First-principles data

compound, case, theory, remark, O-Si bond distance [Å], substrate–adsorbate bond distance d(O–Hf) [Å]
"hydroxylated α-cristobalite SiO2(101) (single silanols, 4.9 OH/nm²)", "surface O atom (bonded to Si, and to Hf of the adsorbate; 0.3 Å below the adsorbate-free surface's top heavy atom) beside the adsorbed product of the step O-HfBr3* + H2O → O-HfBr2(OH)* + HBr (earlier: HfBr4 binds at O-H and loses Br as HBr), adsorbed at an areal density of 0.61/nm²", r2SCAN+rVV10, the product may have lower forms, 1.61, 1.93